{"formula": "O3-NaTiS2", "sg": "R-3m", "case": "(11-20) surface, 6.9 Å film", "xc": "BEEF-vdW", "remark": "doubtful: it includes the strain energy of another functional's geometry", "γ_surf [J/m2]": 0.59}
{"formula": "URuSn", "sg": "P31m", "xc": "LDA (VWN)", "mean density of states in a window of roughly ±0.4 eV centred on E_F [states/eV per atom]": 1.962, "spin polarisation of the electronic states near the Fermi level [%]": 58.66, "maximum atom-resolved spin moment [μB]": 1.320}
{"formula": "CoAl5", "sg": "I4/mcm", "case": "neutral Al vacancy (9-fold site), 24-atom cell", "xc": "AM05", "mean density of states in a window of roughly ±0.4 eV centred on E_F [states/eV per atom]": 0.360}
{"formula": "(0 0 1)-oriented ZrNiSi surface", "sg": "P4/nmm", "case": "thickness t = 19.0 Å", "xc": "DFT-PBEsol", "mean density of states in a window of roughly ±0.2 eV centred on E_F [states/eV per atom]": 0.568}
{"formula": "Sr2Pd3ZnAl2Ga2", "sg": "I212121", "xc": "r²SCAN+SOC", "remark": "doubtful: it includes the strain energy of another functional's geometry", "mixing energy relative to Sr2Pd3ZnGa4 and Sr2Pd3ZnAl4 in the P-4m2 structure [meV atom⁻¹]": 0.897}
{"formula": "AuInCr4S8", "sg": "F-43m", "case": "Au_Cr^× center, pure-element reservoirs, 28-atom supercell", "xc": "DFT (r2SCAN)", "E_f [eV]": 3.69}
{"formula": "PtTa2S6", "sg": "C2/m", "case": "P substituting for S (site 1 of 3), 1 in 18", "xc": "PET-OMAD-S (machine-learned potential)", "remark": "doubtful: it includes the strain energy of another functional's geometry", "energy of substitution [eV]": 1.56}
{"formula": "double perovskite LiLa2ReO6", "xc": "hybrid DFT (HSE06)", "formation enthalpy [eV/atom]": -2.70}
{"formula": "Sc2CuAl", "sg": "P4/mmm", "xc": "DFT (r2SCAN)", "mean density of states in a window of roughly ±0.4 eV centred on E_F [states/eV per atom]": 0.637}
{"formula": "(1 0 0)-oriented MoNiSi surface", "sg": "Pnma", "case": "thickness t = 11.9 Å", "xc": "r²SCAN+rVV10", "mean density of states in a window of roughly ±0.2 eV centred on E_F [states/eV per atom]": 0.616}
{"formula": "(1 1 0)-oriented Ra2PbTeO6 surface", "sg": "Fm-3m", "case": "thickness t = 6.2 Å", "xc": "DFT (r2SCAN)", "γ_surf [J/m2]": 0.56}
{"formula": "CrMn2C", "sg": "Cmcm", "case": "V_C^× center, 24-site supercell", "xc": "DFT-PBEsol", "mean density of states in a window of roughly ±0.4 eV centred on E_F [states/eV per atom]": 0.991}
{"formula": "Ru2PtAg", "sg": "Cm", "case": "neutral Pt-on-Ag antisite, 36-atom cell, from the pure elements", "xc": "DFT (r2SCAN)", "E_f [eV]": -0.31}
{"formula": "(1 0 0)-oriented Sr2TiO3F2 surface", "sg": "P4/nmm", "case": "thickness t = 7.5 Å", "xc": "DFT (r2SCAN)", "EA [eV]": 2.19}
{"formula": "Co2NiCu", "sg": "P3m1", "xc": "DFT (r2SCAN)", "atomic volume [Å³/atom]": 10.8}
{"formula": "LiAlP2S6", "sg": "C2/c", "case": "sheet, 1 layer", "xc": "DFT (LDA)", "valence band maximum below the vacuum level [eV]": 6.68}